{"compound": "antifluorite disodium sulfide", "system": "Cl dopant on a S site, in the growth environment that most promotes this defect", "method": "r2SCAN with HSE06 band edges", "formation energy with Fermi level in mid gap [eV]": -0.61}
{"compound": "Nb", "space_group": "Im-3m", "system": "Zn migration by the vacancy mechanism, bcc, on Nb's site, paired with a vacancy of Nb", "method": "r2SCAN meta-GGA", "migration barrier (in all three dimensions) [eV]": 0.77, "top of the highest hop in which the guest moves [eV]": 0.77, "activation energy of diffusion [eV]": 3.25, "vacancy formation energy [eV]": 2.82, "solute-vacancy binding energy (positive if they attract) [eV]": 0.35}
{"compound": "Ca₂PtRhO₆(010)", "space_group": "C2/m, #12", "system": "Ca₂PtRhO₆-terminated, with Ca₂PtRhO₆ beneath", "method": "r2SCAN meta-GGA", "surface energy [J/m²]": 2.1}
{"compound": "LaSb₃Te₆", "space_group": "P2₁/m, #11", "system": "N dopant on a Te site, Wyckoff position 2e at (0.6, 0.25, 0.92)", "method": "r2SCAN+rVV10 with HSE06 band edges", "transition level above valence band (0/-1) [eV]": 0.01, "transition level below conduction band (0/-1) [eV]": 0.83}
{"compound": "W₃O₈", "space_group": "Pbam, #55", "system": "neutral missing W atom, 4g site at (0.21, 0.41, 0), under W-rich conditions", "method": "r2SCAN+U", "formation energy [eV]": 3.8}
{"compound": "Li₃SmSb₂", "space_group": "P-3m1, #164", "system": "Yb dopant on a Sm site, in the growth environment that most promotes this defect", "method": "r2SCAN with HSE06 band edges", "remark": "further charges may be stable; Its formation energy is below zero at every Fermi level, so either the crystal takes up this defect in bulk, or a competing phase that would limit it isn't listed", "formation energy with Fermi level in mid gap [eV]": -0.19}
{"compound": "NASICON-type BaTi₄(PO₄)₆", "method": "r2SCAN meta-GGA", "volume [Å³ per atom]": 13}
{"compound": "h-zirconium ruthenium phosphide(11-21)", "system": "RuP-terminated, with Zr beneath and, on the other side, terminated by 2 P, with 2 Zr beneath", "method": "r2SCAN meta-GGA", "mean surface energy [J/m²]": 1.76, "mean tensile surface stress averaged over directions [N/m]": 1.3}
{"compound": "iron sulfarsenide", "space_group": "P2₁/c, #14", "system": "missing S atom", "method": "r2SCAN with HSE06 band edges", "zero phonon line (electron capture at charge +1) [eV]": 0.68, "relaxation energy (electron capture at charge +1) [eV]": 0.12, "mean phonon energy (electron capture at charge +1) [meV]": 27, "lower bound on the Huang Rhys factor (electron capture at charge +1)": 4.3, "classical barrier to nonradiative capture (electron capture at charge +1) [eV]": 0.69, "emission peak if radiative (electron capture at charge +1) [eV]": 0.56}
{"compound": "AgCuHgGeS₄", "space_group": "I-4, #82", "system": "N dopant on a S site", "method": "r2SCAN with HSE06 band edges", "unpaired electrons (charge +2)": 1, "unpaired electrons (charge +1)": 0.00, "unpaired electrons (charge -1)": 0.00}
{"compound": "stannous oxide(110)", "space_group": "Cmce, #64", "system": "O-terminated, with Sn, pattern: 2 of 2 that end so beneath, from the bulk band edges", "method": "HSE06 hybrid DFT", "electron affinity [eV]": 3.2, "observed": "SnO (P4/nmm): electron affinity 3.8 eV (printed film about 4 nm thick, UPS)"}
{"compound": "dimagnesium silicate", "space_group": "P-3m1, #164", "system": "Al dopant on a Si site", "method": "r2SCAN with HSE06 band edges", "remark": "further charges may be stable", "unpaired electrons (charge 0)": 1, "unpaired electrons (charge -1)": 0.00}
{"compound": "Cs₂CdSn₃Se₈", "space_group": "P2₁2₁2₁, #19", "system": "antisite Cs on the Cd sublattice", "method": "r2SCAN+rVV10 with HSE06 band edges", "transition level above valence band (+1/0) [eV]": 0.84, "transition level below conduction band (+1/0) [eV]": 1.17, "transition level above valence band (0/-1) [eV]": 1.03, "transition level below conduction band (0/-1) [eV]": 0.99}
{"compound": "orthorhombic silicon(IV) sulfide", "space_group": "Ibam, #72", "system": "Cr dopant on a Si site", "method": "r2SCAN+rVV10 with HSE06 band edges", "transition level above valence band (+1/0) [eV]": 0.41, "transition level below conduction band (+1/0) [eV]": 3.43, "transition level above valence band (0/-1) [eV]": 1.86, "transition level below conduction band (0/-1) [eV]": 1.98}
{"compound": "Hg₄BeSe₅", "space_group": "I-4, #82", "method": "r2SCAN+rVV10 with HSE06 band edges", "n type limit below conduction band [eV]": -0.52}
{"compound": "Sc₅SiTe₅(010)", "space_group": "C2/m, #12", "system": "Sc₅SiTe₅-terminated, with Sc₅SiTe₅ beneath", "method": "r2SCAN+rVV10", "outer atoms move out from slab middle (Si) [Å]": -0.13}
{"compound": "β-BaCu₄S₃", "system": "P dopant on a S site, multiplicity 4, Wyckoff letter c, fractional position 0, 0.94, 0.25", "method": "r2SCAN with HSE06 band edges", "remark": "The perfect crystal gains by a distortion that a defect or a carrier set off in another calculation, so it is probably unstable at 0 K, and these numbers are for the undistorted form", "transition level above valence band (0/-1) [eV]": 0.01, "transition level below conduction band (0/-1) [eV]": 0.87}
{"compound": "Ag₀.₇₄₆Rh₀.₂₅₄", "space_group": "Fm-3m, #225", "system": "randomly mixed alloy", "method": "r2SCAN meta-GGA", "formation energy [eV per atom]": 0.1}
{"compound": "Ba3Sr4O7", "space_group": "Immm", "system": "interstitial H", "method": "r2SCAN with HSE06 band edges", "remark": "further charges may be stable", "transition level above valence band (+1/-1) [eV]": 2.81, "transition level below conduction band (+1/-1) [eV]": 1.05}
{"compound": "CaNi₀.₇₅Fe₀.₂₅Si₂O₆", "space_group": "C2/c, #15", "system": "randomly mixed alloy", "method": "r2SCAN+U", "formation energy [eV per atom]": -2.9}
{"compound": "BaSi(PO₄)₂", "space_group": "C2/m, #12", "system": "interstitial Si", "method": "HSE06 hybrid DFT", "remark": "further charges may be stable", "transition level above valence band (+4/+2) [eV]": 2.61, "transition level below conduction band (+4/+2) [eV]": 4.79, "transition level above valence band (+2/0) [eV]": 3.59, "transition level below conduction band (+2/0) [eV]": 3.80, "transition level above valence band (0/-2) [eV]": 5.68, "transition level below conduction band (0/-2) [eV]": 1.72}
{"compound": "CuAu-ordered copper aluminum sulfide", "system": "missing S atom", "method": "r2SCAN with HSE06 band edges", "unpaired electrons (charge +2)": 0.00, "unpaired electrons (charge 0)": 0.00, "unpaired electrons (charge -1)": 1}
{"compound": "Sr₃B₂S₆", "space_group": "C2/c, #15", "system": "Cl dopant on a S site, Wyckoff site 8f, x = 0.22, y = 0.31, z = 0.78", "method": "HSE06 hybrid DFT", "transition level above valence band (+1/-1) [eV]": 2.50, "transition level below conduction band (+1/-1) [eV]": 0.80}
{"compound": "Sr5Nb5O17", "space_group": "Pnnm", "system": "(110) surface, ending in O (out of NbO) over O, O (out of SrO2), Nb2O3 (out of Nb2O4), Sr2O (out of Sr2O2) and Nb2O4", "method": "r2SCAN meta-GGA", "work function [eV]": 3.4}